Calculated properties

Task: estimate the r2SCAN+rVV10 result for the hexagonal GaN(11-20)/CaNb2O6(100) interface.
Answer: ideal work of separation (W_sep) 1.08 J/m2, shortest distance across the interface 2.00 Å and interface dipole 3.30 eV

Q: What does r2SCAN give for Ir2Mg2Ti (space group #139)?
A: The V/N is 15.9 Å³ per atom.

Task: estimate the HSE06 + SOC result for In0.125Ga0.875As0.8125P0.1875/In0.25Al0.75P on GaAs(001).
Answer: CBO (In0.25Al0.75P − In0.125Ga0.875As0.8125P0.1875) -0.0228 eV, VBO (In0.125Ga0.875As0.8125P0.1875 − In0.25Al0.75P) 0.770 eV, calculated band gap of In0.125Ga0.875As0.8125P0.1875 1.30 eV and calculated band gap of In0.25Al0.75P 2.05 eV

Task: estimate the r2SCAN+rVV10 with HSE06 band edges result for BaS(100) deposited on PbSe(100).
Answer: VBO (BaS − PbSe) -1.56 eV and CBO (BaS − PbSe) 1.19 eV

Q: What does DD-r2SCANH with spin-orbit coupling give for Na4O5Te (space group #2)?
A: The minimum direct energy gap less the fundamental gap with the dielectric-dependent hybrid DD-r²SCANH is 0.14 eV.

Task: estimate the r2SCAN+rVV10 with HSE06 band edges result for MgCl2(0001) deposited on ZnSiN2(100).
Answer: VBO (MgCl2 − ZnSiN2) -2.04 eV and CBO (MgCl2 − ZnSiN2) 0.0851 eV

Task: estimate the r2SCAN+rVV10 with HSE06 band edges result for Fd-3m SrPd2(100) on P-43m Cu3NbSe4(100) (remark: this method failed a lab check: a barrier's change between two metals on one substrate).
Answer: n-type SBH 0.467 eV and p-type SBH 1.68 eV

Q: What does r2SCAN give for the (101) GaIr5Ti2 surface (space group #123)?
A: The surface formation energy is 2.67 J/m2.

Q: What does r2SCAN+rVV10 give for the Au(110)/tetragonal GeO2(110) interface, lattice match 2 (remark: this method failed a lab check: work of separation)?
A: The ideal work of separation (W_sep) is 1.06 J/m2.

Q: What does a dielectric-dependent hybrid + SOC give for the SrSnO3/BiInO3 heterojunction, coherently strained to (001)-oriented LaInO3?
A: The VBO (SrSnO3 − BiInO3) is -1.24 eV, the calculated band gap of SrSnO3 is 3.94 eV and the calculated band gap of BiInO3 is 3.38 eV.

Task: estimate the r2SCAN result for LiN3Si2 (space group #36).
Answer: V/N 9.7 Å³ per atom

Task: estimate the r2SCAN result for the (110) PTi3 surface (space group #82).
Answer: workfunction 3.29 eV

Q: What does r2SCAN+rVV10 give for the CuBr(110)/CuAlSe2(110) interface?
A: The ideal work of separation (W_sep) is 0.717 J/m2, the shortest distance across the interface is 2.30 Å and the interface dipole is -0.145 eV.

Task: estimate the r2SCAN+rVV10 result for Fm-3m TbAs(100) on Fm-3m LiI(100).
Answer: shortest distance across the interface 2.66 Å and interface dipole 0.0742 eV

Task: estimate the r2SCAN+rVV10 result for the LiCl(100)/In2Ge2O7(010) interface.
Answer: ideal work of separation (W_sep) 1.04 J/m2, shortest distance across the interface 1.88 Å and interface dipole 0.245 eV

Task: estimate the PBEsol result for CoSiTa (space group #62).
Answer: formation energy from the elements -0.80 eV atom⁻¹

Task: estimate the r2SCAN result for NTa3 (space group #15).
Answer: bulk modulus B 263 GPa

Q: What does r2SCAN+rVV10 with HSE06 band edges give for GaP(110) deposited on FeP2(101)?
A: The VBO (GaP − FeP2) is -0.162 eV and the CBO (GaP − FeP2) is 0.436 eV.

Q: What does r2SCAN+rVV10 with HSE06 band edges give for HgF2(111) deposited on Si(111)?
A: The VBO (HgF2 − Si) is -1.54 eV and the CBO (HgF2 − Si) is -0.175 eV.

Task: estimate the r2SCAN+rVV10 result for the RuP2(010)/GdGaO3(100) interface.
Answer: ideal work of separation (W_sep) 1.54 J/m2, shortest distance across the interface 1.68 Å and interface dipole 1.93 eV

Task: estimate the r2SCAN+rVV10 with HSE06 band edges result for CdCl2(0001) deposited on BaSe(100).
Answer: VBO (CdCl2 − BaSe) -4.02 eV and CBO (CdCl2 − BaSe) -1.82 eV

Q: What does r2SCAN+rVV10 give for the AlAs(111)A/hexagonal CdS(10-10) interface?
A: The ideal work of separation (W_sep) is 1.24 J/m2, the shortest distance across the interface is 2.24 Å and the interface dipole is -0.463 eV.

Q: What does dielectric-dependent PBE0 give for an a-LaYO3/4H-SiC gate stack (remark: a learned potential made the glass)?
A: The calculated gate dielectric bandgap is 5.39 eV.

Task: estimate the r2SCAN+rVV10 with HSE06 band edges result for MgBr2(0001) deposited on GaAs(111)A, lattice match 2.
Answer: VBO (MgBr2 − GaAs) -3.87 eV and CBO (MgBr2 − GaAs) 0.285 eV

Q: What does r2SCAN+rVV10 give for the NaBr(110)/ilmenite-type CaSnO3(01-12) interface?
A: The ideal work of separation (W_sep) is 0.561 J/m2, the shortest distance across the interface is 2.26 Å and the interface dipole is 0.385 eV.

Q: What does r2SCAN+rVV10 give for the K2SnCl6(100)/K2PdCl4(001) interface?
A: The ideal work of separation (W_sep) is 0.568 J/m2, the shortest distance across the interface is 3.24 Å and the interface dipole is 0.766 eV.

Task: estimate the r2SCAN+rVV10 result for monolayer WS2 stacked on monolayer ZrS2.
Answer: binding energy per unit area 15.7 meV Å⁻², van der Waals gap 3.37 Å and interface dipole -0.0568 eV

Q: What does r2SCAN give for ZrGe3 (space group Cmcm)?
A: The shear modulus G is 73 GPa and the modulus of elasticity is 179 GPa.

Task: estimate the r2SCAN+rVV10 result for the KF(100)/Sr3P2O8(01-15) interface, lattice match 2.
Answer: ideal work of separation (W_sep) 0.517 J/m2, shortest distance across the interface 2.41 Å and interface dipole -1.85 eV

Q: What does rev-vdW-DF2 give for orthorhombic B12C2Mg?
A: The V/N is 7.3 Å³ per atom.

Q: What does r2SCAN+rVV10 give for the Sb(0001)/PbS(111) interface?
A: The shortest distance across the interface is 3.44 Å and the interface dipole is 0.338 eV.

Task: estimate the r2SCAN+rVV10 result for the Al(100)/CaHCl(001) interface (remark: this method failed a lab check: work of separation).
Answer: ideal work of separation (W_sep) 0.225 J/m2